Calculated properties

[CCSD(T) with measured sublimation enthalpies] reaction 2 AlH3(N(CH3)3)(g) + 2 WOCl4(g) → W(s) + WO2Cl2(g) + 2 AlCl3(g) + 2 N(CH3)3(g) + 3 H2(g): reaction enthalpy at 298 K = -5.31 eV